1. tin-doped germanium (Fd-3m) with a substitutional dopant concentration of 3.4×10²⁰ cm⁻³ (0.781 at.%), periodic array of neutral dopants, at the undoped r2SCAN lattice, no spin-orbit coupling, conduction band edge taken at L: HSE06 on r2SCAN geometries (remark: not checked against measurements) root-mean-square matrix element for electron scattering by dopants, multiplied by the cell volume, at wavevector transfer 0.96 Å⁻¹ and 0.02 eV from the band edge 54 eV Å³